Simulation summary

Within DFT (r2SCAN), Pd1 Pt1 Zn4 [C2/m] is found to have an elastic constant (C44) of 64.6 GPa, an elastic constant (C55) of 46.9 GPa, an elastic constant (C66) of 68.5 GPa, an elastic constant (C15) of 18.1 GPa, an elastic constant (C25) of 9.2 GPa and an elastic constant (C35) of -25.4 GPa.

Al1 F1 O3 Sr2 [P4/nmm] was studied in DFT (r2SCAN), where its elastic constant (C11) equals 204 GPa, its elastic constant (C12) equals 108 GPa, its elastic constant (C13) equals 64.2 GPa, its elastic constant (C33) equals 186 GPa, its elastic constant (C44) equals 55.4 GPa and its elastic constant (C66) equals 121 GPa.

Within r²SCAN+rVV10, C₁₂H₁₂BiBr₃N₂ [P1̄] is found to have an elastic constant (C45) of 0.3 GPa, an elastic constant (C46) of 1.5 GPa and an elastic constant (C56) of -1.6 GPa.

Pt3Cu2Ga [Cmmm] was studied in DFT (r2SCAN), where its elastic constant (C11) equals 291 GPa, its elastic constant (C12) equals 171 GPa, its elastic constant (C13) equals 191 GPa, its elastic constant (C22) equals 287 GPa, its elastic constant (C23) equals 186 GPa and its elastic constant (C33) equals 236 GPa.